## wurtzite BeO (P63mc), (10-10) surface, 14.0 Å film
HSE06@PBE results
electron affinity: 1.08 eV
observed: BeO (P63mc): electron affinity = 1.5 eV

## Ga$_3$N$_2$P (P3m1, No. 156), Si$_{Ga}$ center (site 3 of 6), 1/18 substitution
r2SCAN results
near-Fermi-level density of states (DOS, window half-width ≈ 0.4 eV): 0.099 states/eV per atom

## Pt$_2$Ni$_3$ (C2/m, No. 12)
PBE results
near-Fermi-level density of states (DOS, window half-width ≈ 0.4 eV): 1.463 states/eV per atom
degree of spin polarisation around E$_F$: -49.96 %
maximum site-projected spin moment: 0.740 μB

## LaIr$_2$Si$_2$ (I4/mmm, No. 139)
vdW-DF-cx results
near-Fermi-level density of states (DOS, window half-width ≈ 0.2 eV): 0.375 states/eV per atom